Computed values

With r²SCAN+rVV10, we obtain for hexagonal ordered Ba0.5Sr0.5S (space group P6_3/mmc) a dNN(Sr–S) of 3.02 Å and a dNN(Ba–S) of 3.17 Å.

Calculations on Rb3Sc3TiS8 (space group R-3m) with r²SCAN+rVV10 yield a dNN(Ti–S) of 2.48 Å, a dNN(Sc–S) of 2.57 Å and a dNN(Rb–S) of 3.25 Å.

With r²SCAN+rVV10, we obtain for C10H7BrClNO (space group P-1) a dNN(C–H) of 1.08 Å, a dNN(C–N) of 1.31 Å, a shortest C–C bond length of 1.36 Å, a dNN(C–O) of 1.36 Å, a dNN(C–Cl) of 1.74 Å and a dNN(C–Br) of 2.02 Å.

Calculations on hexagonal Ba4SrInGa5 (space group P-6m2) with r2SCAN yield a shortest Ga–Ga bond length of 2.62 Å, a dNN(Ba–Ga) of 3.52 Å and a dNN(Sr–In) of 3.52 Å.

Calculations on trigonal K2Cd2Ge2O7 (space group P-31m) with r2SCAN yield a dNN(Ge–O) of 1.75 Å, a dNN(Cd–O) of 2.32 Å and a dNN(K–O) of 2.86 Å.

With r2SCAN, we obtain for orthorhombic SrAg4Ga2 (space group Cmmm) a shortest Ga–Ga bond length of 2.55 Å, a dNN(Ag–Ga) of 2.63 Å and a dNN(Sr–Ag) of 3.43 Å.

Calculations on monoclinic Ag4SCl2 (space group P2_1/m) with r²SCAN+rVV10 yield a dNN(Ag–S) of 2.40 Å and a dNN(Ag–Cl) of 2.44 Å.

Calculations on C12H14N8S2 (space group C2/c) with r²SCAN+rVV10 yield a dNN(C–H) of 1.08 Å, a shortest N–N bond length of 1.29 Å, a dNN(C–N) of 1.33 Å, a shortest C–C bond length of 1.39 Å and a dNN(C–S) of 1.72 Å.

With r²SCAN+rVV10, we obtain for C14H12CaN2O10 (space group P-1) a dNN(O–H) of 0.96 Å, a dNN(C–H) of 1.08 Å, a dNN(O–N) of 1.22 Å, a dNN(C–O) of 1.25 Å, a shortest C–C bond length of 1.39 Å and a dNN(Ca–O) of 2.33 Å.

Calculations on Ca2InGaN2 (space group P4mm) with r2SCAN yield a dNN(Ga–N) of 1.84 Å, a dNN(In–N) of 2.08 Å and a dNN(Ca–N) of 2.36 Å.

Calculations on RbCu2UBr8 (space group P-1) with r²SCAN+U yield a dNN(Cu–Br) of 2.27 Å, a dNN(U–Br) of 2.75 Å and a dNN(Rb–Br) of 3.54 Å.

With r2SCAN, we obtain for monoclinic Pd3CuAu4 (space group C2/m) a dNN(Pd–Au) of 2.75 Å and a dNN(Cu–Au) of 2.77 Å.